Simulation summary

Task: estimate the r2SCAN result for the recoil ejection of HfCl4 from the surface of a-HfO2 with 6.7 OH per nm², modified by swapping OH for Cl at 6.7 per nm² (kick along the outward normal to the group HfCl4 as a whole with ligands that it shared with its neighbours, which has 2 Hf-O and 4 Cl-Hf bonds to the surface and whose Hf lies 2.37 Å below the highest atom, 1.19 nm² cell at 0 K) (remark: not checked against measurements; a learned potential made the glass).
Answer: frozen-atom removal energy (to take neutral HfCl4 far away with every atom frozen) 13.09 eV

Q: What does HSE06 on r2SCAN geometries give for the recoil ejection of SiBr from the surface of H-terminated Si(100)-(2×1) (initially one H per dimer atom) with 5.1 H atoms per nm² replaced by Br (kick along the outward normal to the group SiBr as a whole, which has 3 Si-Si bonds to the surface and whose Si lies 2.08 Å below the highest atom, 1.18 nm² cell at 0 K) (remark: the same calculation in r2SCAN missed its lab check on differences between elements' cohesive energies)?
A: The frozen-atom removal energy (to take neutral SiBr far away with every atom frozen) is 6.27 eV.